the gas-phase dissociative ionization e⁻ + Te(OH)2 → Te(OH)⁺ + OH + 2 e⁻
functional: ωB97M-V//ωB97X-D3(BJ)
remark: not checked against measurements
Eth (thermochemical, 0 K): 11.43 eV